Within HSE06 ΔSCF on r2SCAN geometries, a Ga atom (with a share of the trapped electrons; neighbours O at 1.81, 1.91 and 1.96 Å; nearest metal In at 2.60 Å; 1.54 Å from the defect) at an O vacancy (charge 0; the missing O was bonded to 1 In and 2 Ga; nearest metals Ga at 1.5 Å, In at 1.7 Å, Ga at 2.5 Å, Zn at 3.3 Å and In at 3.4 Å) in amorphous InGaZnO4 of low density (5.53 g/cm³) (remark: not checked against measurements; a learned potential made the glass) is found to have a gallium 2p core-level binding energy minus its mean value in the film without defects of -0.94 eV.